Simulation summary

r2SCAN+U+rVV10 predicts that gamma-tungsten oxide (W18O49) has a density of 7.71 g/cm³, an energy above competing phases of 9 meV/atom and a states at Fermi level of 0.10 per eV per atom. Experiment gives it a density of 7.78 g/cm³ (monoclinic, X-ray density). DFT-r2SCAN gives the cubic Tl2Ti2O7(331) surface [Fd-3m, #227] (remark: perhaps lowered by a distortion) a surface energy of 0.86 J/m².